zinc sulfide (ZnS) (#186), WZ, [0001] tension, other σ_ij = 0 by r2SCAN meta-GGA → Zn-S bond length (most elongated bond of this type) under a tensile strain of 12.5% 2.581 Å, Zn-S bond length (most elongated bond of this type) under a tensile strain of 13.3% 2.621 Å, Zn-S bond length (most elongated bond of this type) under a tensile strain of 15% 2.708 Å